{"compound": "tetragonal Ga2IrNi", "space_group": "P4/mmm, no. 123", "method": "r2SCAN", "volume [Å³ per atom]": 13.1}